Simulation summary

crystal, space group, case, functional, remark, result
ZrW3C4, R-3m, -, GGA-PBEsol, without LO-TO splitting, highest-frequency Γ mode without LO–TO splitting 680 1/cm
Ho3Ru6Co2B6, Fmmm, -, GGA-PBE, -, formation energy per atom -0.49 eV per atom
monoclinic AlPS2Te2, C2, +3% biaxial (001) strain at constant perpendicular cell length, PBE+D3, -, strain energy 3.562 meV/atom; average in-plane stress (tensile positive) 0.662 GPa
trigonal PbSi4C4Sn, P3m1, biaxially strained by +1.6% in the (0001) plane, DFT-LDA, -, atomic volume 14.5 Å^3/atom